Simulation summary

## B2 TiCo(110) (space group Pm-3m)
DFT-r2SCAN results
r2SCAN molecular adsorption energy of CH$_{4}$: -0.13 eV

## CaAl$_{3}$ (space group P6$_{3}$/mmc)
DFT-r2SCAN results
ΔH$_{f}$: -0.20 eV per atom